Computed values

Be at the Σ3 (112)[1-10] symmetric tilt grain boundary in bcc Mo, one solute atom per 0.73 nm²; RPBE (remark: the same calculation in r2SCAN missed its lab check); solute binding energy at the most stable site relative to a substitutional site in bulk Mo, negative if bound: -0.14 eV